compound  method  lowest optical-branch frequency at the BZ center (negative for an imaginary mode) [cm⁻¹]  ⟨ε_∞⟩  isotropically averaged refractive index n(λ → ∞)
brownmillerite C2A  r²SCAN+D3(BJ)  165.2  3.211  1.792